Task: estimate the HISS result for a Si vacancy near the pseudomorphic Si0.5Ge0.5/Si(001) interface (3.5 Å from interface 1 on the Si0.5Ge0.5 side, at a site with 2 Ge and 2 Si nearest neighbours) (remark: one site in one model; shallow levels aren't counted).
Answer: preferred charge state in the p-type limit (Fermi level at the Si0.5Ge0.5 VBM) 0.00 e and stable charge state for the Fermi level at the Si0.5Ge0.5 conduction band minimum -2 e